When Sb$_{2}$Te$_{3}$ (Immm) is calculated with r2SCAN+D3(BJ), the computed VBM–CBM gap is 0.00 eV. In experiments on Sb2Te3 (tetradymite, R-3m), the band gap is 0.3 eV (298 K).